Simulation summary

hydroxylated (0001) surface of α-quartz SiO2 with 9.7 geminal Si-OH groups per nm², etch step (*O)SiF3 + COF2(g) → *OCOF + SiF4(g) (COF2 breaking the last Si-O back bond; once the site has reacted with 1 HF), 1.44 nm² cell by transition-state theory on HSE06-D3(BJ)//r2SCAN+rVV10 (remark: r2SCAN+rVV10 missed its lab check on barriers) → log10(r/s⁻¹) for barrier crossing per vacant site from the gas at 1 Torr and 25 °C -49.5, log10(r/s⁻¹) for barrier crossing per vacant site from the gas at 1 Torr and 250 °C -28.7, log10(r/s⁻¹) for barrier crossing per vacant site from the gas at 1 Torr and 600 °C -17.4, base-10 logarithm of the first-order rate constant in s⁻¹ for reaction of the adsorbed reactant at 25 °C -41.0, base-10 logarithm of the first-order rate constant in s⁻¹ for reaction of the adsorbed reactant at 250 °C -19.2
clean Ge(001)-2×1, strained by +1.5% in its plane, reaction SiH2Cl2(g) → SiH2Cl* + Cl* (dissociative adsorption; the two halves go to facing atoms of two dimer rows) at whichever two nearby dimer atoms give the lowest path (bare Ge and bare Ge), 2.64 nm² cell by transition-state theory on rev-vdW-DF2//r2SCAN+rVV10 (remark: r2SCAN+rVV10 missed its lab check on barriers) → log10(rate/s⁻¹) per free site from the gas at 1 Torr, 300 °C 3.9, log10(rate/s⁻¹) per free site from the gas at 1 Torr, 400 °C 3.5, log10(rate/s⁻¹) per free site from the gas at 1 Torr, 500 °C 3.2
(111)-oriented silicon in which every top surface atom carries one H atom, etch step (*Si)3Si(NH2) + HF(g) → (*Si)2SiF(NH2) + *SiH (HF breaking the Si-Si back bond), 1.15 nm² cell by transition-state theory on HSE06-D3(BJ)//r2SCAN+rVV10 with a ωB97M-V cluster correction (remark: r2SCAN+rVV10 missed its lab check on barriers) → log10(r/s⁻¹) for barrier crossing per vacant site from the gas at 1 Torr and 25 °C -24.7, log10(r/s⁻¹) for barrier crossing per vacant site from the gas at 1 Torr and 250 °C -13.1, log10(r/s⁻¹) for barrier crossing per vacant site from the gas at 1 Torr and 600 °C -6.8, base-10 logarithm of the first-order rate constant in s⁻¹ for reaction of the adsorbed reactant at 25 °C -21.8, base-10 logarithm of the first-order rate constant in s⁻¹ for reaction of the adsorbed reactant at 250 °C -7.2, base-10 logarithm of the first-order rate constant in s⁻¹ for reaction of the adsorbed reactant at 600 °C 0.7
clean Si(001)-2x1 surface whose first and second atomic layers are Ge, reaction SiH4(g) → SiH3* + H* (dissociative adsorption) at the two atoms of one dimer (bare Ge and bare Ge), 2.36 nm² cell by transition-state theory on rev-vdW-DF2//r2SCAN+rVV10 (remark: r2SCAN+rVV10 missed its lab check on barriers) → log10(rate/s⁻¹) per free site from the gas at 1 Torr, 400 °C -0.7, log10(rate/s⁻¹) per free site from the gas at 1 Torr, 600 °C 0.2, log10(rate/s⁻¹) per free site from the gas at 1 Torr, 800 °C 0.9, log10(rate/s⁻¹) per free site from the gas at 1 Torr, 1000 °C 1.4, log₁₀ of the first-order rate constant for reaction from the adsorbed state, in s⁻¹, at 400 °C 6.5, log₁₀ of the first-order rate constant for reaction from the adsorbed state, in s⁻¹, at 600 °C 7.7
F/NH-terminated a-Si3N4 (4.3 F/nm², 4.3 NH/nm²), etch step (*N)2SiF2 + CHF3(g) → (*N)SiF3 + *N(CHF2) (CHF3 breaking the Si-N back bond; once the site has reacted with 1 HF), at the Si that starts bonded to F at 1.58, F at 1.58, N at 1.72 and N at 1.74 Å, whose 1.72 Å bond breaks, 1.16 nm² cell by transition-state theory on rev-vdW-DF2//r2SCAN+rVV10 (remark: r2SCAN+rVV10 missed its lab check on barriers; its edge-sharing tetrahedra may be unusually reactive; one patch of a glass that a learned potential made; one site of one small amorphous model; the surface is metastable, as it has a lower form) → log10(r/s⁻¹) for barrier crossing per vacant site from the gas at 1 Torr and 25 °C -40.4, log10(r/s⁻¹) for barrier crossing per vacant site from the gas at 1 Torr and 250 °C -22.2, log10(r/s⁻¹) for barrier crossing per vacant site from the gas at 1 Torr and 600 °C -12.3, base-10 logarithm of the first-order rate constant in s⁻¹ for reaction of the adsorbed reactant at 25 °C -35.9, base-10 logarithm of the first-order rate constant in s⁻¹ for reaction of the adsorbed reactant at 250 °C -15.5, base-10 logarithm of the first-order rate constant in s⁻¹ for reaction of the adsorbed reactant at 600 °C -4.6
YF3(010) surface, ligand transfer F* + AlCl(CH3)2 → CH3* + AlFCl(CH3), which hands CH3 to a top Y atom (originally bonded to 8 F), 1.66 nm² cell by transition-state theory on r2SCAN+rVV10 (remark: this method missed its lab check on barriers; a higher saddle may lie on the way; a lower path may exist; the products lie above the transition state) → log10(rate/s⁻¹) per free site, from the gas at 1 Torr and 350 °C 0.1, log10 of the first-order rate constant in s⁻¹ for reaction of the adsorbed reactant at 150 °C -4.8, log10 of the first-order rate constant in s⁻¹ for reaction of the adsorbed reactant at 250 °C -1.5, log10 of the first-order rate constant in s⁻¹ for reaction of the adsorbed reactant at 350 °C 0.7
otherwise H-covered 4H-SiC(000-1) with bilayer steps, reaction PH3(g) → PH2* + H* (dissociative adsorption; PH2 goes to the Si atom and H to the C atom) at an atom of a step's edge and a top atom bonded to it (bare Si and bare C), 2.62 nm² cell by transition-state theory on ωB97M-V//r2SCAN+rVV10 (remark: r2SCAN+rVV10 missed its lab check on barriers) → log10(rate/s⁻¹) per free site from the gas at 1 Torr, 1100 °C 2.8, log10(rate/s⁻¹) per free site from the gas at 1 Torr, 1350 °C 2.9, log10(rate/s⁻¹) per free site from the gas at 1 Torr, 1600 °C 3.0, log₁₀ of the first-order rate constant for reaction from the adsorbed state, in s⁻¹, at 1100 °C 10.7, log₁₀ of the first-order rate constant for reaction from the adsorbed state, in s⁻¹, at 1350 °C 11.1, log₁₀ of the first-order rate constant for reaction from the adsorbed state, in s⁻¹, at 1600 °C 11.4
bare a-HfO2, etch step *Hf + *OH + HF(g) → *Hf-F + H2O(g) (HF turning OH into H2O; once the site has reacted with 1 HF), 1.19 nm² cell by transition-state theory on ωB97M-V//r2SCAN+rVV10 (remark: not checked against measurements; one patch of a glass that a learned potential made; the products lie above the transition state) → log10(rate/s⁻¹) per free site, from the gas at 1 Torr and 250 °C 4.7, log10(rate/s⁻¹) per free site, from the gas at 1 Torr and 600 °C 3.9, log10 of the first-order rate constant in s⁻¹ for reaction of the adsorbed reactant at 25 °C 8.6, log10 of the first-order rate constant in s⁻¹ for reaction of the adsorbed reactant at 250 °C 10.2, log10 of the first-order rate constant in s⁻¹ for reaction of the adsorbed reactant at 600 °C 11.1